Simulation summary

Crystal; System; Method; Remark; Mixing energy relative to isostructural GaS and GaTe sheets [meV/atom]
Ga4Te3S; nanosheet; vdW-DF-cx; doubtful: it includes the strain energy of another functional's geometry; 33.08
Ga3Te2S; sheet; PBE; doubtful: the cell and its end members may not have kept one structure; 11.66